Simulation summary

Formula	Functional	Remark	k_ex per path, adatom ↔ surface atom (T = 25 °C) [s⁻¹]	k_ex per path, adatom ↔ surface atom (T = 100 °C) [s⁻¹]	k_ex per path, adatom ↔ surface atom (T = 250 °C) [s⁻¹]	k_ex per path, adatom ↔ surface atom (T = 400 °C) [s⁻¹]
a single Pt adatom on Cu(100) under 1.5% of biaxial tension	transition-state theory on PBEsol with r2SCAN+rVV10's prefactor	not checked against measurements; the prefactor is assumed, and may be tenfold off	56	7800	2.2e+06	4.9e+07